DFT results

gas-phase metathesis of TiI4 with SiH3N(CH3)2 to form Ti(N(CH3)2)I3 and SiH3I | ωB97M-V//ωB97X-D3(BJ) (remark: not checked against measurements) | activation enthalpy at 298 K (from separated reactants, singlet path): 51.9 kJ/mol
the gas-phase reaction Ti(vinyl)(OMe)3 → TiH(OMe)3 + C2H2 | ωB97M-V//PBE0-D3(BJ) (remark: not checked against measurements) | activation enthalpy at 298 K (one step): 201.3 kJ/mol | Gibbs energy of activation at 298 K and 1 bar (one step): 204 kJ/mol | Gibbs energy of activation at 500 K and 1 bar (one step): 204 kJ/mol | Gibbs energy of activation at 700 K and 1 bar (one step): 202 kJ/mol
gas-phase reaction Si(CH3)3(N(CH3)2) + SiH(OSiH3)3 → Si(CH3)3(Si(OSiH3)3) + HN(CH3)2, second reactant: a molecular model of a hydride; surface modeled: silica | PW6B95-D3(BJ)//ωB97X-D3(BJ) (remark: not checked against measurements) | activation enthalpy at 298 K (from separated reactants, singlet path): 179.6 kJ/mol
vapor-phase oxidative addition (OA) step IrCl3 + NH3 → IrH(NH2)Cl3 | PBE0-D3(BJ)//ωB97X-D3(BJ) (remark: the same calculation in ωB97M-V missed its lab check on activation energies; strong spin-orbit coupling is left out) | activation enthalpy at 298 K (from separated reactants, triplet path): -21.5 kJ/mol
gas-phase reaction Ir(EtCp)(chd) → Ir(CH3)(chd) + cyclo[C(CH2)CHCHCHCH], chd: 1,3-cyclohexadiene | ωB97M-V//PBE0-D3(BJ) (remark: this method missed its lab check on main-group barriers; the saddle lies below the separated products; unsure, as CCSD(T) disagrees) | activation enthalpy at 298 K (one step): 337.8 kJ/mol
protonolysis reaction InF3(g) + HCOOH(g) → In(HCOO)F2(g) + HF(g) | PW6B95-D3(BJ)//ωB97X-D3(BJ) (remark: the same calculation in ωB97M-V missed its lab check on activation energies; the saddle lies below the separated products) | activation enthalpy at 298 K (from separated reactants, singlet path): -88.4 kJ/mol
gas-phase reaction InMe2(tBu) → InHMe2 + Me2C=CH2 | ωB97M(2)//PBE0-D3(BJ) (remark: not checked against measurements) | activation enthalpy at 298 K (one step): 155.6 kJ/mol
gas-phase reaction SiPh(OMe)3 + NH3 → Si(NH2)(OMe)3 + C6H6 | PBE0-D3(BJ) (remark: not checked against measurements; the barrier from the reactants' complex may be much higher) | activation enthalpy at 298 K (one step, from separated reactants): 172.9 kJ/mol | activation entropy at 298 K and 1 bar (one step, from separated reactants): -170 J/(mol K)